| Compound | Case | Theory | Remark | (0/-1) charge transition level above the Si VBM [eV] |
|---|---|---|---|---|
| interstitial H near the interface of SiO2 on Si(111) | 0.1 Å into the amorphous SiO2 from interface 1, bonded to 2 Si at charge +1, bonded to 1 Si at charge -1 | HISS | one site in one model; a metastable level in HSE06; its rebonding leaves an atom further out short of a bond; the same calculation in HSE06 missed its lab check | 0.80 |